Simulation summary

## alpha-cristobalite germanium dioxide(001) [P4₁2₁2, tetragonal], 7.3 Å film
DFT-PBE results
mean distance to the nearest neighbour: 1.727 Å
distance between the film's outermost nuclei: 6.856 Å
shortest distance between two atoms: 1.639 Å

## LiNbO3-type manganese metastannate, Bi-on-Sn substitution, 1 in 8
DFT-PBEsol results
lattice constant a: 5.379 Å
lattice constant c: 14.15 Å
mean distance from the doped site to its 6 nearest neighbours: 2.323 Å
change in volume per atom: 1.136 %